P312 SrGeTeO6(11-20) on C2/m Al2O3(100)
functional: r2SCAN+rVV10
work of separation: 1.53 J/m²
shortest distance across: 1.81 Å
interface dipole: 0.36 eV

ferroelectric orthorhombic HfO₂ (100)/tetragonal MoO₂ (001) stack
functional: r2SCAN+rVV10
remark: this method missed its lab check
static permittivity of the film along the normal: 18.5

bcc W (110)/rhombohedral Sb₂Te₂Se (0001) stack
functional: r2SCAN+rVV10
remark: this method failed a lab check: work of separation
work of separation: 1.94 J/m²

Si₀.₇Y₀.₃O₁.₈₅/InAlAs₂ interface
functional: dielectric-dependent PBE0
remark: a learned potential made the glass; this method failed its lab check
calculated insulator gap: 7.811 eV

Al replacing Ge or Si at the interface between Ge and the Si(111) substrate, at a coverage of 1.95 × 10¹⁴ atoms cm⁻²
functional: DFT-HSE06
segregation energy (from the interior of Si): -0.60 eV
segregation energy (from the interior of Ge): 0.08 eV
partition energy (inside Ge less inside Si): -0.68 eV

monoclinic Ta₂O₅ (100)/hexagonal BaNiO₃ (101̄0) stack
functional: r2SCAN+rVV10
work of separation: 0.99 J/m²
shortest distance across: 2.21 Å
interface dipole: 2.92 eV

SnS/WSi₂N₄ vdW heterojunction
functional: HSE06 with r2SCAN's spin-orbit shift
calculated lower sheet's gap: 2.730 eV
calculated upper sheet's gap: 2.126 eV

cubic SrTiO₃ (110)/cubic GaN (110) stack
functional: r2SCAN+rVV10
work of separation: 1.52 J/m²
shortest distance across: 1.85 Å
interface dipole: -0.85 eV

ZrO₂/crystalline Ta₃NbN₄ interface, with 7 interfacial O atoms per nm²
functional: r2SCAN with HSE06 band edges
remark: a learned potential made the glass; doubtful
hole barrier: 2.961 eV

TiGe₂(010) film on Ge(001) substrate, Pt on the Ti site at the interface, at a coverage of 1.24 × 10¹⁴ atoms cm⁻²
functional: DFT-HSE06
remark: another sort of site lies lower; the contact is strongly strained; an idealized interface; the same calculation in r2SCAN failed its lab check
energy relative to the main interface site (as an interstitial, in the interface): -0.01 eV
energy relative to the main interface site (in place of Ti, in the first atomic layer of TiGe2): 0.00 eV
energy relative to the main interface site (in place of Ti, in the interior of TiGe2): 1.75 eV

CrB-type NiB (010)/hexagonal V₂AlC (0001) stack
functional: r2SCAN+rVV10
work of separation: 4.46 J/m²
shortest distance across: 2.15 Å
contact potential: 0.25 eV

tetragonal SnO₂ (100) deposited on SiO₂ (001) (P4₁2₁2)
functional: r2SCAN+rVV10 with HSE06 band edges
valence offset (film less substrate): 0.09 eV
conduction offset (film less substrate): -4.62 eV

ZrO₂/crystalline W₃ZrC₄ interface, with 4.5 interfacial O atoms per nm²
functional: DFT-r2SCAN
remark: a learned potential made the glass; this method failed its lab check
effective work function: 3.976 eV

Ni₂In deposited on SiGe (100)
functional: r2SCAN with HSE06 band edges
remark: this method failed its lab check
electron barrier: 0.74 eV
hole barrier: 0.30 eV

monoclinic Nb₂O₅ (100) deposited on hexagonal MoSe₂ (0001)
functional: r2SCAN+rVV10 with HSE06 band edges
valence offset (film less substrate): -2.91 eV
conduction offset (film less substrate): -0.20 eV

cubic MgAl₂O₄ (100)/fcc Ni (100) stack
functional: r2SCAN+rVV10
remark: this method missed its lab check
static permittivity of the film along the normal: 7.97

Ta₂O₅ (100)–Ag (111) interface
functional: r2SCAN+rVV10
spacing: 2.41 Å

delafossite PtCoO₂ (011̄2)/TaN (112̄0) (P6̄2m) stack
functional: r2SCAN+rVV10
shortest distance across: 1.88 Å

ScP on GaAs(110)
functional: DFT-r2SCAN
interface energy: 0.52 J/m²

Ba on GaN(10-10)
functional: r2SCAN with HSE06 band edges
remark: this method failed its lab check
electron barrier: 1.02 eV
hole barrier: 2.13 eV

F-43m InSb(110) on P42/mnm TiO2(110)
functional: r2SCAN+rVV10 with HSE06 band edges
valence offset (film less substrate): 2.98 eV

stannite Cu₂CdSnTe₄ (001) contacted by α-MoB (001)
functional: r2SCAN+rVV10 with HSE06 band edges
remark: this method failed a lab check: a barrier's change between two metals on one substrate
electron barrier: 0.42 eV
hole barrier: 0.09 eV

β-silicon nitride-type Si₃N₄ (0001)–In (101) interface
functional: r2SCAN+rVV10 with HSE06 band edges
electron barrier: 3.70 eV

fluorine interstitial at the interface between CoSi₂(001) and Si₀.₅Ge₀.₅(001), at a coverage of 1.62 × 10¹⁴ atoms cm⁻²
functional: DFT-r2SCAN
remark: another sort of site lies lower; a lone dopant may differ; an idealized interface; this method failed its lab check
electron barrier: 0.34 eV
hole barrier: 0.26 eV